First-principles data

crystal	space group	case	theory	remark	surface energy [J/m²]
monoclinic Ta11WSi24	#5	(22-1) surface	r2SCAN	-	2.28
orthorhombic Ag2HgGeTe2S2	#42	(112) surface	r2SCAN+rVV10	-	0.38
triclinic AuSeO3	#2	(010) surface	r2SCAN	-	0.09
Pr3Cu4Si4	Immm	(011) surface	r2SCAN	-	1.33
rhombohedral Mg2Zn7	#166	(0001) surface	r2SCAN	perhaps lowered by a distortion	0.90
B2 FeRh	Pm-3m	(211) surface	r2SCAN	-	2.34
AgAu3S2	R-3m	(20-25) surface	r2SCAN	-	0.42
L12 Ni3Sn	-	(211) surface, NSP calculation	r2SCAN	-	1.89
triclinic Ag16Cu8OsO4(PO4)7	#1	(100) surface	r2SCAN	may be polar	0.50
eta-Ti3NiAl2N	-	(111) surface, NSP calculation	r2SCAN	-	2.22
Ba3Sn2	P43212	(101) surface	r2SCAN+rVV10	-	0.69
orthorhombic ZrTi4N6	#63	(001) surface	r2SCAN	-	1.85
monoclinic AgHgBr3	#12	(110) surface	r2SCAN+D4	perhaps lowered by a distortion	0.13
tetragonal titanium(III) oxyfluoride	#84	(100) surface	r2SCAN	-	0.57
orthorhombic PbMg40Zn7N32	#44	(010) surface	r2SCAN	perhaps lowered by a distortion	1.56
Y7Ag3	P63mc	(11-21) surface	r2SCAN	-	1.07
monoclinic RbBi4Se7	#12	(20-3) surface	r2SCAN	-	0.22
cubic Fe3Pd	#225	(331) surface	r2SCAN	-	2.13
inverse perovskite Eu3PbO	-	(221) surface	r2SCAN	-	0.86
rhombohedral As3Se4	#166	(11-23) surface	r2SCAN+D4	-	0.10
triclinic Ba4ZrN4	#2	(110) surface	r2SCAN	-	0.59
monoclinic Cu2GeTe2Se	#9	(13-1) surface	r2SCAN	-	0.32
Li3Cu8	P-1	(1-22) surface	r2SCAN	-	1.22
tetragonal NbMo2O6	#136	(100) surface	PBEsol	-	1.29
orthorhombic arsenic pentaselenide	#43	(111) surface	r2SCAN	perhaps lowered by a distortion	0.22
orthorhombic Cu2CdSiTe2Se2	#42	(111) surface	r2SCAN+rVV10	-	0.52
hexagonal CaCoOS	#186	(10-10) surface	r2SCAN+U	-	0.76
trigonal SrSi4O9	#150	(11-21) surface	r2SCAN	-	1.11
Tm2AlSi2	Immm	(112) surface	r2SCAN	-	1.36
hexagonal PtTl	#194	(10-10) surface	RPBE	-	0.41
monoclinic Ba3Zn2Ga	#15	(010) surface	PBEsol	-	0.38
trigonal LaAuZnP2	#156	(11-20) surface	r2SCAN	-	0.79